{"compound": "amorphous InGaZnO4 (cooled at 270 K/ps)", "system": "O atom (bonded to 1 In and 2 Zn at 1.88 to 2.04 Å), defect-free, quenched sample 2", "method": "r2SCAN meta-GGA", "remark": "such values missed their lab check; a learned potential made the glass", "¹⁷O NMR quadrupolar coupling parameter C_Q [MHz]": 5.24, "quadrupolar asymmetry": 0.49}